(100)-oriented ZnBeS2 surface [Pna21], 6.2 Å slab; DFT (LDA); electron affinity: 3.42 eV